Computed values

HfSTe (P2_1/m) by rVV10 → DOS near E_F (about ±0.4 eV) 0.149 states/eV per atom
intermetallic LaPdAuIn (R3m), Ni dopant on an Au site (Ni_Au), site fraction 1/8 by hybrid DFT (HSE06) → DOS near E_F (about ±0.4 eV) 0.460 states/eV per atom
1T-NbS2, C dopant on a S site (C_S), dopant: C, 12.5% by DFT (r2SCAN) → DOS near E_F (about ±0.4 eV) 0.348 states/eV per atom
palladium telluride Pd20Te7 (R-3) by hybrid DFT (HSE06) → DOS near E_F (about ±0.4 eV) 0.324 states/eV per atom
intermetallic La2RhNi8Al (Cmmm) by OFR2 → DOS near E_F (about ±0.4 eV) 1.005 states/eV per atom
SnSi3C (R3m), neutral vacant Si site (Va_Si) (site 1 of 6), 40-atom simulation cell by optB88-vdW → DOS near E_F (about ±0.4 eV) 0.168 states/eV per atom
platinum tin antimonide Pt5SnSb (P4/mmm), In dopant on a Sb site (In_Sb), site fraction 1/4 by HISS → DOS near E_F (about ±0.4 eV) 0.226 states/eV per atom
intermetallic ZnAl (P4/nmm), neutral vacant Al site (Va_Al), 32-atom simulation cell by hybrid DFT (HSE06) (remark: doubtful) → DOS near E_F (about ±0.4 eV) 0.312 states/eV per atom
Ta2NbSi3C6 (P3m1), N dopant on a C site (N_C) (site 6 of 6), site fraction 1/24 by DFT-PBEsol → DOS near E_F (about ±0.4 eV) 0.177 states/eV per atom
manganese iron silicide MnFeSi2 (P4/mmm) by r2SCAN+rVV10 (remark: doubtful: a missing or small moment may come from starting with too little spin, or none) → DOS near E_F (about ±0.4 eV) 0.699 states/eV per atom
copper germanide Cu4Ge (I4/m) by hybrid DFT (HSE06) → DOS near E_F (about ±0.4 eV) 0.200 states/eV per atom
Ti2Nb2CN3 (P4mm), S dopant on a N site (S_N) (site 3 of 3), site fraction 1/12 by hybrid DFT (HSE06) → DOS near E_F (about ±0.4 eV) 0.294 states/eV per atom
Pt2AgGa (P4/mmm), neutral Ga vacancy, 32-atom cell by SG4 → DOS near E_F (about ±0.4 eV) 0.298 states/eV per atom
intermetallic Ag14GaSn (Amm2) by DFT (LDA) → DOS near E_F (about ±0.4 eV) 0.285 states/eV per atom
Ti2AlC MAX phase (P63/mmc) by DFT (LDA) → DOS near E_F (about ±0.4 eV) 0.412 states/eV per atom
VSn4S3Se7 (P3m1), In substituting for Sn (site 2 of 4), 1 in 12 by r2SCAN+D3(BJ) → DOS near E_F (about ±0.4 eV) 0.365 states/eV per atom, DOS spin polarization near E_F 36.18 %, maximum spin magnetic moment on a single atom 1.692 μB
titanium tin platinum selenide TiSnPt2Se8 (C2/m), neutral native Sn interstitial (Sn_i), 24-atom simulation cell by DFT (LDA) → DOS near E_F (about ±0.4 eV) 0.292 states/eV per atom
ZrTi4Fe5 (P4/mmm), neutral Ti vacancy (site 1 of 2), 40-atom cell by DFT-PBEsol → DOS near E_F (about ±0.4 eV) 0.619 states/eV per atom
intermetallic Ti8Sn (I4/mmm), neutral vacant Ti site (Va_Ti) (next to 1 Sn and 11 Ti), 27-atom simulation cell by DFT (r2SCAN) → DOS near E_F (about ±0.4 eV) 1.247 states/eV per atom
Hf3SSe3Te2 (P3m1) by r2SCAN+D3(BJ) → DOS near E_F (about ±0.4 eV) 0.170 states/eV per atom
lanthanum titanium oxide LaTiO3 (P-1), neutral native La interstitial (La_i), 30-atom simulation cell by MS0 → DOS near E_F (about ±0.4 eV) 0.284 states/eV per atom
magnesium nickel rhodium phosphide Mg10NiRh11P2 (Cm) by AM05 → DOS near E_F (about ±0.4 eV) 0.358 states/eV per atom
Hf3VSe6Te2 (Pm) by HSE06+D3(BJ) → DOS near E_F (about ±0.4 eV) 0.248 states/eV per atom, DOS spin polarization near E_F 24.27 %, maximum spin magnetic moment on a single atom 1.853 μB
chromium platinum arsenide CrPt5As (P4/mmm), neutral vacant Pt site (Va_Pt) (12-fold site), 28-atom simulation cell by DFT (r2SCAN) → DOS near E_F (about ±0.4 eV) 0.657 states/eV per atom, DOS spin polarization near E_F 58.01 %, total spin moment m_s of the cell 13.48 μB, maximum spin magnetic moment on a single atom 3.304 μB
intermetallic RuSn2 (I4/mcm), In dopant on a Sn site (In_Sn), site fraction 1/16 by hybrid DFT (HSE06) → DOS near E_F (about ±0.4 eV) 0.477 states/eV per atom
ZrPtSe2Te2 (P3m1), As dopant on a Se site (As_Se) (next to 3 Zr), site fraction 1/8 by r2SCAN+rVV10 → DOS near E_F (about ±0.4 eV) 0.184 states/eV per atom
intermetallic ZrTiSn (P4/nmm) by hybrid DFT (HSE06) → DOS near E_F (about ±0.4 eV) 0.685 states/eV per atom
In3Ga3N5As (Cm) by DFT-PBEsol → DOS near E_F (about ±0.4 eV) 0.087 states/eV per atom
lanthanum indium nitride La9In3N2 (P-3m1) by HSE12s → DOS near E_F (about ±0.4 eV) 0.653 states/eV per atom
rocksalt InTe, Sc dopant on an In site (Sc_In), site fraction 1/16 by DFT (r2SCAN) → DOS near E_F (about ±0.4 eV) 0.422 states/eV per atom
Y2Pd3AgAl4 (C222) by r2SCAN-L → DOS near E_F (about ±0.4 eV) 0.599 states/eV per atom
intermetallic Y8Co3IrPd2 (Pm) by hybrid DFT (HSE06) → DOS near E_F (about ±0.4 eV) 0.431 states/eV per atom, mixing enthalpy with respect to R-3m Y4Ir2Pd and R-3m Y4Co2Pd 1.746 meV/atom